Computed values

[LDA] (100)-oriented BeZn4Se3Te2 surface (space group Imm2), 8.1 Å thick layer: electron affinity = 3.97 eV
[LDA+SOC] lanthanum dititanate (La2Ti2O7), (110)-cut slab, thickness t ≈ 12 Å (ordered-cell indices), Se substitution at the outermost O sites: electron affinity = 3.67 eV
[PBEsol] (110)-oriented YSc2InN4 surface (space group Imma), 9.2 Å thick layer: electron affinity = 2.66 eV
[AM05] CdHg2Zn2Te5 (space group C2), (100) surface, 20.0 Å film: electron affinity = 4.43 eV